{"formula": "CaZnO₂", "sg": "R3̄m", "xc": "r²SCAN", "directional harmonic mean hole mass ⟨1/mh*⟩⁻¹ [mₑ]": 1.303}
{"formula": "TiW₄", "sg": "I4/m", "xc": "r²SCAN", "frequency of the lowest Γ-point optical mode (negative values denote imaginary frequencies) [cm⁻¹]": 152.9}
{"formula": "ZnLaPt", "sg": "P4/nmm", "xc": "HSEsol+SOC", "calculated VBM–CBM gap [eV]": 0.00}
{"formula": "AgNCO", "sg": "P2₁/m", "case": "-1.5% [100] uniaxial strain", "xc": "PET-MAD-S 1.6+D3(BJ) (machine-learned potential)", "frequency of the lowest Γ-point optical mode (negative values denote imaginary frequencies) [cm⁻¹]": 36.77}
{"formula": "LuTaSe₄", "sg": "P2/c", "xc": "BEEF-vdW", "volume [Å³ per atom]": 25.3}
{"formula": "Tl₃SO₄F", "sg": "P4̄3m", "xc": "DSH", "calculated VBM–CBM gap [eV]": 4.67}
{"formula": "Cs₃RbO₄", "sg": "C2", "xc": "r²SCAN", "static relative permittivity": 8.0}
{"formula": "ZnGa2SnN4", "sg": "I-42m", "xc": "GGA-PBEsol", "remark": "doubtful", "static relative permittivity": 12.3}